Computed values

| Crystal | Case | Method | Remark | Result |
|---|---|---|---|---|
| methyl-functionalized amorphous SiO2 (model of SiOCH) with 2.8 Si-CH3/nm² and 1.4 OH/nm² | reaction O-H* + Mo(NMe2)4 → O-Mo(NMe2)3* + HNMe2 (Mo(NMe2)4 = tetrakis(dimethylamido)molybdenum), in-plane cell area 1.45 nm² | optB88-vdW//r2SCAN+rVV10 | r2SCAN+rVV10 missed its lab check on barriers; one patch of a glass that a learned potential made; the slab may have a lower form | activation barrier from the adsorbed state 0.10 eV; transition-state energy referenced to the reactants at infinite separation -1.05 eV |
| H-terminated Si(100)-(2×1) with one H per dimer atom | reaction Si-H* + HfCp(NMe2)3 → Si-Hf(C5H5)(NMe2)2* + HNMe2 (ligand exchange on a hydrogen-ended surface), in-plane supercell area 1.18 nm² | HSE06-D3(BJ)//r2SCAN+rVV10 | not checked against measurements | activation energy from the adsorbed state 0.53 eV; apparent barrier referenced to separated reactants -0.27 eV; reverse reaction barrier relative to the adsorbed product state 0.55 eV; overall kinetic barrier for reaction and desorption (largest cumulative climb between any state and a later one) 0.53 eV |